DFT results

[r2SCAN] carbon in Fd-3m, shear plane (111), shear direction [11-2], isotropic tension held at 2 GPa, remaining stresses relaxed, with the hydrostatically expanded crystal as the stress and strain reference: distance between the C-C neighbours that the load stretches most (at 0% shear strain) = 1.543 Å, distance between the C-C neighbours that the load stretches most (at 1.4% shear strain) = 1.549 Å, distance between the C-C neighbours that the load stretches most (at 3.5% shear strain) = 1.558 Å, distance between the C-C neighbours that the load stretches most (at 7% shear strain) = 1.572 Å, distance between the C-C neighbours that the load stretches most (at 10.5% shear strain) = 1.586 Å, distance between the C-C neighbours that the load stretches most (at 14% shear strain) = 1.601 Å